r2SCAN+D3(BJ) predicts that Hf<sub>2</sub>TiTe<sub>6</sub> (space group P-3m1, No. 164) (biaxially strained by -2% in the (0001) plane) has a volume of 28.6 Å³ per atom.